Calculated properties

[MACE-MPA-0 (machine-learned potential)] Sn2CdZnP3As in P1, #1: V/N = 25.4 Å³/atom
[rVV10] B2ClBr5 in Pm, #6, at a pressure of 2 GPa: V/N = 25.2 Å³/atom
[AM05] TiTa2V3C6 in P4mm, #99: density of states within about 0.4 eV of the Fermi energy = 0.485 states/eV per atom
[LDA] Zn2PbTe3 in Imm2, #44: min. optical phonon freq. at Γ (imag. as negative) = 23.79 1/cm
[SCAN+rVV10] LiS8 in P-1, #2, at a pressure of 3 GPa: density of states within about 0.2 eV of the Fermi energy = 0.236 states/eV per atom
[HSE06] magnesium chromate(VI) in Cmcm, #63, in the unit cell of MgMoO4: calculated bandgap = 3.54 eV
[HSE06] PtPd2ReO6 in Cmmm, #65 (remark: doubtful: it relaxed to a cell whose proportions differ from the given one's by over 8%): θD from the mean sound velocity = 358.1 K
[PET-OMAD-S+D3(BJ) (machine-learned potential)] TeO2 in C2, +3% biaxial strain in the (100) plane (remark: doubtful: it relaxed to a cell whose proportions differ from the given one's by over 8%): strain energy Es = 6.219 meV atom⁻¹, average in-plane stress (tensile positive) = 2.255 GPa
[HISS] SnAlAuS4 in I-4, #82: electron effective mass = 0.25 m₀
[DD-RSH-CAM] Na6OTe2 in P-3m1, #164: calculated direct band gap = 3.175 eV
[PBEsol+SOC] BaNaAs in F-43m, #216: calculated bandgap = 0.80 eV
[r2SCAN+D4] TlLi2SbO4 in I-42m, #121: static dielectric constant = 12.4
[WC] Cs4OCl2 in I4/mmm, #139 (remark: doubtful: it includes the strain energy of another functional's geometry): formation energy from the elements = -1.56 eV/atom
[PBEsol] Ca5Se4Te in I4/m, #87 (remark: without LO-TO splitting): maximum zone-center phonon frequency (no LO-TO splitting) = 237 1/cm
[r²SCAN] Ga4P3Sb in I-42m, #121: V/N = 22.1 Å³/atom
[r²SCAN] FeCeGe3 in I4mm, #107, -1% strain applied along the [001] axis: min. optical phonon freq. at Γ (imag. as negative) = 102.9 1/cm